AgBiOS in P4/nmm, n-type conduction / r²SCAN with spin–orbit coupling (remark: The undoped crystal's own electrons and holes change the coefficient by 10 μV/K or more up to 10¹⁸ per cm³ at 900 K, and the second set's often at heavier doping and lower temperature too. Those values hang on the gap, and on giving electrons and holes the same relaxation time. r2SCAN usually makes a gap too narrow. HSE06 gives these bands a gap of 1.12 eV) / maximum power factor divided by relaxation time at 300 K with a Seebeck coefficient magnitude of at least 100 μV/K 2.1 ×10¹⁰ W/(m K² s) / maximum power factor divided by relaxation time at 600 K with a Seebeck coefficient magnitude of at least 100 μV/K 7.3 ×10¹⁰ W/(m K² s)
Nd$_2$O$_2$S in P$\bar{3}$m1, valence-band holes / r²SCAN with spin–orbit coupling / peak relaxation-time-normalized power factor at 300 K 9.8 ×10¹⁰ W/(m K² s) / peak relaxation-time-normalized power factor at 600 K 25 ×10¹⁰ W/(m K² s) / peak relaxation-time-normalized power factor at 900 K 40 ×10¹⁰ W/(m K² s)
Sr5Te4S in I4/mmm, holes / HSE06 with spin–orbit coupling / peak relaxation-time-normalized power factor at 300 K 2.9 ×10¹⁰ W/(m K² s) / peak relaxation-time-normalized power factor at 600 K 8.6 ×10¹⁰ W/(m K² s) / peak relaxation-time-normalized power factor at 900 K 16 ×10¹⁰ W/(m K² s)
cubic perovskite PbTiO$_3$, valence-band holes / r²SCAN with spin–orbit coupling / peak relaxation-time-normalized power factor at 300 K 9.8 ×10¹⁰ W/(m K² s) / peak relaxation-time-normalized power factor at 600 K 26 ×10¹⁰ W/(m K² s) / peak relaxation-time-normalized power factor at 900 K 59 ×10¹⁰ W/(m K² s)